Simulation summary

Within DFT-r2SCAN, trigonal Nb5MoC3N3 in P3m1 is found to have an E_f of -0.79 eV/atom.
Within DFT-r2SCAN, orthorhombic InAl3N2P2 in Cmm2 is found to have a DOS within ~0.2 eV of E_F of 0.067 states/eV per atom.
monoclinic Au2MgSiS3Se in Cm was studied in DFT-PBEsol, where its calculated energy band gap equals 0.87 eV.
Within DFT-PBEsol, orthorhombic Hf3Co2Zr2Si5 in Pmm2 (lattice fixed to that of Hf3Co2Pt2Si5) is found to have a calculated energy band gap of 0.00 eV.
Within DFT-PBEsol, hexagonal Mg2Ga in P-62c is found to have an E_f of -0.15 eV/atom. Measurements on Mg2Ga (P-62c) find a formation enthalpy of -27.2 kJ/mol, or -0.0941 eV/atom (derived from measured fusion and liquid mixing enthalpies, fusion and mixing calorimetry).
trigonal Sr6Pt2Au in P-31m was studied in vdW-DF3-opt1, where its V/N equals 37.2 Å³/atom.
Within DFT-r2SCAN, tetragonal V2Co4PtGeSi4 in I4mm is found to have a lattice constant a of 3.804 Å, a length of lattice vector c of 19.44 Å, a density of 8.474 g cm⁻³, a mean nearest-neighbour (NN) spacing of 2.412 Å, a minimum first-shell coordination distance d_min of Pt of 2.673 Å and a longest Pt–X distance (X = first-shell neighbor) of 2.741 Å.
tetragonal InAlPSb in P-4m2 was studied in WC, where its V/N equals 26.9 Å³/atom.
hexagonal CsIrS2 in P63/mmc was studied in DFT-HSE06, where its calculated energy band gap equals 2.24 eV.
Within MACE-MPA-0 (machine-learned potential), tetragonal CdSc2O4 in P-42m is found to have a V/N of 17.2 Å³/atom.
orthorhombic Ti2Pb3 in Fdd2 (lattice fixed to that of Ti2In3) was studied in DFT-PBEsol, where its DOS within ~0.2 eV of E_F equals 0.965 states/eV per atom.
Within DFT-r2SCAN, Ba3Ag3AuIn2 in Cm (+1% biaxial strain in the (100) plane, other dimensions held) is found to have a calculated energy band gap of 0.00 eV.
Within DFT (LDA), hexagonal V2MoSe4Te2 in P-6m2 (remark: doubtful: the smearing may have much effect on the result) is found to have a net spin moment of 0.10 μB per atom.
Ni3Ge in Imma (on the lattice of Pt3Ge) was studied in PBEsol+DMFT, where its largest lasting magnetic moment of any d shell in the paramagnetic regime equals 0.260 μB, its maximum equal-time d-shell moment equals 1.036 μB and its quasiparticle mass renormalisation equals 2.133.
monoclinic Sr2ZrSnO6 in P21/c was studied in DFT-r2SCAN, where its lattice constant a equals 5.769 Å, its lattice constant b equals 5.790 Å, its length of lattice vector c equals 9.991 Å, its density equals 5.862 g cm⁻³, its mean nearest-neighbour (NN) spacing equals 2.164 Å and its angle between the a and c axes of the conventional cell equals 125.2 °.
rhombohedral Ag4In in R-3m was studied in BEEF-vdW, where its E_f equals 0.04 eV/atom.
tetragonal K2ZnSnSe4 in I-42m was studied in DFT-PBEsol, where its density equals 4.521 g cm⁻³, its mean nearest-neighbour (NN) spacing equals 2.719 Å, its lattice constant a equals 7.988 Å, its length of lattice vector c equals 6.657 Å and its ⟨d⟩ from the K site to its 10 NNs equals 3.389 Å.
SiGe7 in P-4m2 was studied in DFT-r2SCAN, where its compression modulus equals 76 GPa.
Within SevenNet-0 (machine-learned potential), rhombohedral MgHf2C in R3m (lattice fixed to that of MgTi2C) is found to have a Voigt–Reuss–Hill shear modulus of 36.09 GPa, a Hill-averaged Young's modulus of 98.44 GPa, an elastic modulus C11 of 213.5 GPa, an elastic modulus C12 of 117.6 GPa, an elastic modulus C13 of 89.39 GPa and an elastic modulus C33 of 125.3 GPa.
Within PET-OMAD-S (machine-learned potential), tetragonal Cu3AgPd5 in I-4m2 is found to have an E_f of 0.31 eV/atom.
Mn3Ir in P63/mmc was studied in DFT-HSE06, where its DOS within ~0.2 eV of E_F equals 0.837 states/eV per atom.
tetragonal FePd2Al3 in P4/mmm was studied in DFT-r2SCAN, where its DOS within ~0.2 eV of E_F equals 0.420 states/eV per atom, its Voigt–Reuss–Hill shear modulus equals 75.05 GPa, its Hill-averaged Young's modulus equals 197.6 GPa, its elastic modulus C11 equals 275.2 GPa, its elastic modulus C12 equals 113.9 GPa and its elastic modulus C13 equals 158.8 GPa.
Within PET-OMAD-S+D3(BJ) (machine-learned potential), trigonal Hf2SnSSe5 in P3m1 (biaxially strained by -1% in the (0001) plane) is found to have an E_strain of 1.970 meV/atom and a mean in-plane normal stress in the tension-positive convention of -1.413 GPa.
Within r²SCAN+D3(BJ), tetragonal O in P42/mnm (at 4 gigapascals) is found to have a net spin moment of 1.00 μB per atom.